Ba3Cd3SbAs2H3 (R3) by r²SCAN → density ρ 5.854 g cm⁻³, mean nearest-neighbour (NN) spacing 2.321 angstrom, lattice constant a 8.002 angstrom, c-axis lattice parameter 15.71 angstrom, mean first-shell distance at the Cd site 1.930 angstrom
iridium monoboride (IrB) (P6_3/mmc) by HSE06 → ΔEf -0.3 eV per atom
β-platinum diiodide (P2_1/c) by HSE06 → theoretical energy gap 2.1 eV
WRuAl (P3_112) by HSE06 → mean density of states in a window of roughly ±0.2 eV centred on EF 0.389 states/eV per atom
TiTa2C2 (Immm) by PBEsol → theoretical energy gap 0.0 eV
ScZnGa5 (P4/mmm) by HSE06 → ΔEf -0.2 eV per atom
SrCdCu4O6 (Pmm2), +3.6% biaxial strain parallel to (001) by MACE-MPA-0 (machine-learned potential) → atomic volume 13 Å³ per atom
Ag3NO3Se (R3c) by AM05 → ΔEf 0.0 eV per atom